{"compound": "CuFeGaRhO5", "space_group": "Cmc21, #36", "method": "r2SCAN+U+rVV10", "remark": "the magnetic order is undecided", "largest atomic moment [μB]": 3.36, "magnetisation [T]": 0.00, "lead of parallel spins over the best other order [meV per magnetic atom]": -55}
{"compound": "Nb3C", "space_group": "Pnma, #62", "method": "r2SCAN", "volume [Å³/atom]": 15}